Computed values

amorphous HfO$_2$ surface with an OH density of 6.7 nm⁻², (cyclopentadienyl)tris(dimethylamido)zirconium adsorbed on a full inhibitor layer of butanethiol (bound by BuSH + OH* → C4H9S* + H2O; 3.3 per nm²), 1.19 nm² cell, gas at 10 Pa by transition-state theory on rev-vdW-DF2//r2SCAN+rVV10 (remark: not checked against measurements; one patch of a glass that a learned potential made; with estimated vibrations) => log10 of the equilibrium fractional coverage by the intact molecule at 250 °C, ignoring reactions -9.4